Calculated properties

scalar-relativistic ωB97M-V run on an isolated pair of neutral Na atoms, lowest electronic state found, relative to the separate atoms (remark: not checked against measurements) finished: interaction energy (0.35 Å apart) = 847.3 eV, interaction energy (0.4 Å apart) = 598.8 eV, interaction energy (0.45 Å apart) = 436.1 eV, interaction energy (0.5 Å apart) = 327.4 eV, interaction energy (0.6 Å apart) = 202.6 eV, interaction energy (0.7 Å apart) = 141.0 eV
rev-vdW-DF2 run on Sn on W's site in free-standing monolayer 2H-WS2 (remark: a lower bound, as the guest's own compounds aren't counted; not checked against measurements) finished: formation energy when neutral (W-rich, with Sn from α-Sn) = 5.38 eV, formation energy when neutral (S-rich, with Sn from α-Sn) = 2.89 eV
r2SCAN+rVV10 run on amorphous Al2O3 with 7.2 OH/nm², reaction [C4H12NSi]* + Ru(tmm)(CO)3 → [C4H12NSi]Ru(tmm)(CO)2* + CO (Ru(tmm)(CO)3 = tricarbonyl(trimethylenemethane)ruthenium) at a full inhibitor layer of bis(dimethylamino)dimethylsilane (bound by SiMe2(NMe2)2 + H* → SiC4H12N* + C2H7N; 1.8 per nm²), 1.11 nm² cell (remark: an unconfirmed saddle; one patch of a glass that a learned potential made; the slab has a lower form) finished: Bader charge of the reacting N atom at the transition state = -1.48 e, Bader charge of the reacting Ru atom at the transition state = 0.86 e, Bader charge of the reacting C atom at the transition state = 1.11 e
rev-vdW-DF2//r2SCAN+rVV10 run on LaF3(0001), ligand transfer F* + Hacac → acac* + HF, which hands acac to a top La atom (originally bonded to 9 F), 1.33 nm² cell (remark: not checked against measurements) finished: adsorption energy before reaction (negative if bound) = -1.06 eV, reaction energy (from the separated reactants to the separated products, in the surface's lowest form found) = 0.06 eV
LAK on r2SCAN geometries run on amorphous In-Ga-Zn oxide (In:Ga:Zn = 5:1:3), In atom (bonded to 6 O; 2.69 Å from the defect) (the lower in coupling of 2 such) at interstitial H (charge +1; as a hydroxyl; nearest metals Zn at 2.2 Å, Ga at 2.5 Å, In at 2.7 Å, In at 2.7 Å and In at 2.7 Å) (remark: such values missed their lab check, which had only other elements; a learned potential made the glass; the structure isn't a minimum in HSE06; the sign means little, as η is near 1) finished: quadrupole coupling C_Q of ¹¹⁵In = 94 MHz
harmonic transition-state theory on RPBE//rev-vdW-DF2 run on surface reaction cyclo[C(C(CH3)2)CHCHC(CH3)CHCH](a) → cyclo[C(C(CH2)(CH3))CHCHC(CH3)CHCH](a) + H(a) on the Ru(10-11) facet finished: log10 of the forward rate constant in s⁻¹ (200 °C) = 9.8, log10 of the forward rate constant in s⁻¹ (300 °C) = 10.4, log10 of the forward rate constant in s⁻¹ (400 °C) = 10.7, log10 of the backward rate constant in s⁻¹ (300 °C, per site at unit coverages) = 5.4
RPBE//rev-vdW-DF2 run on reaction iPr-amd* → CH3CH(CH3)NC(CH3)NC(CH3)CH3* + H* on Co/Si-terminated CoSi(100), iPr-amd: N,N'-diisopropylacetamidinate (remark: not checked against measurements) finished: reaction energy (each species adsorbed separately) = 0.63 eV
PBE0-D3(BJ)/SMD//B3LYP-D4 run on silicon nitride wet-etch step in which H2O cleaves the Si-N bond of the model cluster Si(OH)3-NH2 in aqueous solution, 3 further explicit waters, in pure water, associative path (remark: this method missed its lab check) finished: Gibbs energy of the reactant complex relative to the separated reactants (25 °C) = 2.7 kJ/mol, Gibbs energy of the first transition state relative to the separated reactants (Si-O forms and 2 H transfers, 25 °C) = 47.2 kJ/mol, Gibbs energy of the intermediate relative to the separated reactants (adduct, 25 °C) = -7.2 kJ/mol, Gibbs energy of the second transition state relative to the separated reactants (Si-N breaks, 25 °C) = 7.7 kJ/mol, Gibbs energy of the product complex relative to the separated reactants (25 °C) = -45.4 kJ/mol
PBEsol run on NiAl (Pm-3m), step along [011] on the Al-ended (100) surface, unreconstructed, one layer high, from the vicinal (5 -1 1) surface with terraces 10.1 Å wide, lowest-energy edge termination in PBEsol at midway chemical potentials, whose least coordinated atom is Al with 7 neighbours, with 1 fewer Al atom per period than the crystal and its terraces would have, mean over the Ni atoms with 13 neighbours within 2.98 Å finished: outward displacement from the bulk site (normal to the vicinal surface) = 0.02 Å, mean change in its bond lengths from the bulk = 0.0 %, centre of its occupied d states (relative to the Fermi level) = -2.38 eV
LAK ΔSCF on r2SCAN geometries run on InGaZnO4 (amorphous), nearest metal to an H on metal at an O vacancy holding two H (charge 0) (remark: not checked against measurements; a learned potential made the glass; some sites include a lasting rearrangement of the glass) finished: core-level In 3d binding-energy shift (relative to its element's mean in the defect-free film, highest of 8 sites where that is In) = 0.24 eV, scatter (1σ) of the core-level In 3d binding-energy shift (over 8 sites where that is In) = 0.16 eV
r2SCAN+rVV10 + harmonic transition-state theory on rescaled rev-vdW-DF2 geometries and vibrations run on outward diffusion of H at the Si-terminated tetragonal WSi2(112) surface, the most weakly bound atom of an adsorbed layer of 9.7 H atoms/nm² (8 per cell), with the others left on the surface, from its most stable site 2.15 to 4.3 Å deep to that up to 2.15 Å deep, no tunneling (remark: not checked against measurements) finished: log10 of the rate constant in s⁻¹ (200 °C) = 13.0, log10 of the rate constant in s⁻¹ (300 °C) = 13.1, log10 of the rate constant in s⁻¹ (400 °C) = 13.1
LAK on r2SCAN geometries run on SiGe (space group F-43m) doped with 7.3×10²⁰ cm⁻³ N occupying 3.12% of the Ge sublattice, ordered alloy, periodic array of neutral dopants, at the undoped r2SCAN lattice, site symmetry 3m, no spin-orbit coupling (remark: not checked against measurements) finished: energy of the conduction valley at L relative to the band edge (undoped host) = 0.451 eV
HSE06 on r2SCAN geometries run on a-InZnO (In:Zn = 1:1), In atom (bonded to 6 O; 2.82 Å from the defect) at interstitial H (charge -1; as a hydroxyl; nearest metals Zn at 2.5 Å, In at 2.6 Å, In at 2.7 Å, Zn at 2.8 Å and In at 2.8 Å) (remark: such values missed their lab check, which had only other elements; a learned potential made the glass; it may ionize in a larger cell; metals trap two of the electrons, and in HSE06 such forms are almost never as stable as charge +1; includes a lasting rearrangement of the glass) finished: quadrupole coupling C_Q of ¹¹⁵In = -97 MHz
rev-vdW-DF2 run on surface decomposition of CH3Cl* to CH3* + Cl* on the Si termination of TaSi2(10-12) (remark: this method missed its lab check; a structure isn't fully relaxed) finished: activation barrier from the adsorbed reactant = 0.72 eV, energy of the transition state relative to the gas-phase reactant = 0.36 eV
a mean-field microkinetic model on r2SCAN+rVV10//rev-vdW-DF2 (worse than guessing on published processes) run on thermal atomic layer deposition of rhodium on Rh(111) with Rh(EtCp)(chd) as the precursor and O2 as the co-reactant, doses: 10 Pa for 2 s then 100 Pa for 10 s, with 5 s purges, chd: 1,3-cyclohexadiene (remark: this model missed its lab check; the model has no sink for the precursor's carbon, so any that stays limits growth; no sign that the precursor is stable; the slab's lower magnetic state isn't used) finished: highest temperature of the ALD window (scanned from 50 to 400 °C) = 400 °C
ωB97M-V//r2SCAN+rVV10 with a CCSD(T) cluster correction run on OH-terminated α-cristobalite SiO2(101), 4.9 single SiOH/nm², reaction O-InMe2* + NH3 → O-InMe(NH2)* + CH4 (co-reactant's ligand exchange; following O-H* + InMe3 → O-InMe2* + CH4; the grafted In is bonded to one O and one OH of the surface), 1.63 nm² cell (remark: r2SCAN+rVV10 missed its lab check on barriers) finished: activation barrier (from the adsorbed state) = 1.33 eV, transition-state energy (relative to the separated reactants) = 0.48 eV, reverse barrier (from the adsorbed products) = 1.24 eV
rev-vdW-DF2 run on B in place of one Si atom in the top plane of the Si-terminated C54-TiSi2(111) surface, axes a < b < c (remark: this method missed its lab check on pure metals; the clean surface is partly reconstructed) finished: substitution energy (B taken from gaseous BH3 minus 3/2 H2, Si returned to solid Si) = -0.20 eV, segregation energy (from the like site 4.4 Å deep, negative if this site is favored) = -0.51 eV
r2SCAN ΔSCF on HSE06 geometries run on SiO2 on InGaZnO4 (both amorphous), In atom (bonded to 5 O at 1.99 to 2.34 Å; 2.9 Å from the defect's centre; 0.5 Å into the amorphous SiO2 from the interface) at an O vacancy with added Cl (charge +1; 0.6 Å into the amorphous InGaZnO4 from the interface) in a stack (remark: atoms' shifts narrowly missed their lab check; one small model of the interface; includes a wider rearrangement of the stack) finished: core-level In 3d binding-energy shift (relative to the same atom without the defect) = 0.44 eV
ωB97M-V//ωB97X-D3(BJ) run on gas-phase dissociation VCp⁺ → V + Cp⁺ (remark: not checked against measurements; unsure, as CCSD(T) disagrees; a ground state's spin is unsure) finished: dissociation energy at 0 K = 6.19 eV
r2SCAN run on Na substituted at the Ti position in non-crystalline TiSi, mean over sites (remark: not checked against measurements; a learned potential made the glass; sites were chosen for an easy hop of the host's atom) finished: binding energy to a neighbouring Ti vacancy (positive if they attract) = 0.30 eV
HSE06 run on La,Al-codoped polar orthorhombic (Pca2_1) ZrO2 with La on 3.12% and Al on 3.12% of the cation sites and compensating vacancies on 1.56% of the O sites, stress-free, one quasi-random Zr30LaAlO63 cell (remark: not checked against measurements) finished: calculated band gap (counting any defect levels) = 5.01 eV
r2SCAN on r2SCAN+rVV10 geometries run on 4H-SiC(0001), with one H on each top Si atom, surface Si atom (bonded to 3 C, and to O of the adsorbate; level with the adsorbate-free surface's top heavy atom; one of 2 alike) beside reacted O2 (split into 2 × OH (with H from the slab, on Si)), coverage 1.02 per nm² (remark: other products may be lower) finished: Bader charge of Si (ground state) = 2.89 e, Bader charge of Si (with the core hole, counting its charge) = 2.13 e, range of the initial-state Si 2p3/2 shifts over the like atoms (highest less lowest) = 0.20 eV
B3LYP-D4/C-PCM run on the intermediate in the aqueous oxidation of the Si-Si bond of Si(OH)3-SiH3 (a cluster model of silicon) by HO2⁻, no further explicit waters, etchant at 1 mol/L, multistep oxidation; at this point: adduct finished: Si-Si distance (bond to the leaving group) = 2.378 Å
PBE0-D3(BJ)/SMD//B3LYP-D4 run on aqueous cleavage of the Si-C bond of Si(OH)3-CH2NH2 (a cluster model of a low-k film, as made or after a plasma) by water, 3 further explicit waters, in pure water, associative path (remark: this method missed its lab check) finished: Gibbs energy barrier at 25 °C (largest rise from the reactants or any minimum reached first) = 106.6 kJ/mol, log10 of the Eyring rate per bond in s⁻¹ (25 °C, in pure water) = -5.9
HSE06 on r2SCAN+rVV10 geometries run on free-standing Hf0.5Zr0.5O2 slab (parent phase: polar orthorhombic Pca21, orientation: (001), cation layers: 6), polar axis c, Hf and Zr in alternate planes, at -3% biaxial strain, with 1 × (OH⁻ added on the positive face and H⁺ added on the negative face) per 25 Å² cell (remark: not checked against measurements; rough, as the bare film leaves this phase) finished: energy change from the bare film (per pair of charges put on the faces, taking up H2O, negative if favorable) = -0.265 eV
optB88-vdW//rev-vdW-DF2 run on Si(CH3)3(N(C(CH3)(NCH(CH3)2))(CH(CH3)2)) adsorbed on Co(0001) (remark: the same calculation in rev-vdW-DF2 missed its lab check) finished: adsorption energy (negative if bound) = -1.19 eV, formation energy (against CH4(g), NH3(g), SiH4(g) and H2(g)) = 5.91 eV
DD-r2SCAN run on cubic carbon (Fd-3m), Al at a substitutional site neighboring O at a substitutional site, in its lowest form at each charge finished: transition level above valence band (0/-1) = 3.18 eV, pressure coefficient of the transition level's height above the valence band (0/-1) = -2 meV/GPa, pressure coefficient of the transition level's depth below the conduction band (0/-1) = 8 meV/GPa
B2GP-PLYP-D3(BJ)//ωB97X-D3(BJ) run on the gas-phase ion-pair formation e⁻ + Si(nPr)F3 → SiF3⁻ + nPr⁺ (rearranged) + e⁻ (remark: not checked against measurements) finished: thermochemical threshold energy at 0 K = 9.00 eV
optB88-vdW//rev-vdW-DF2 run on *MoO2Cl2 → *MoOCl2 + *O over Mo(110) (remark: the same calculation in rev-vdW-DF2 missed its lab check; the saddle has no imaginary mode on a rigid slab; it probably has a faster way to split; further bonds break past the saddle) finished: activation barrier from the adsorbed reactant = 0.23 eV, energy of the transition state relative to the gas-phase reactant = -4.72 eV
PBE0-D3(BJ)/SMD//B3LYP-D4 run on NH2OH + SiH2(SiH3)2 reaction yielding SiH(ONH2)(SiH3)2 + H2 in water, undissociated molecules at 1 mol/L in pure water, no explicit solvent (remark: checked against only a few measurements) finished: Gibbs energy of reaction at 25 °C = -25.8 kJ/mol
ωB97X-D3(BJ) run on gaseous Pd(PF3)3, name: tris(trifluorophosphine)palladium finished: Hirshfeld charge on the Pd atom = 0.25 e, Hirshfeld charge on each trifluorophosphine ligand = -0.08 e
transition-state theory on PBE0-D3(BJ) run on gas-phase reaction MoCl4(PMe3)2 + SiH4 → MoHCl3(PMe3)2 + SiH3Cl (remark: not checked against measurements; oxidative addition wasn't searched) finished: log10 of the rate per molecule in s⁻¹ under 100 Pa of the co-reactant (200 °C) = -13.5, log10 of the rate per molecule in s⁻¹ under 100 Pa of the co-reactant (300 °C) = -11.0, log10 of the rate per molecule in s⁻¹ under 100 Pa of the co-reactant (400 °C) = -9.1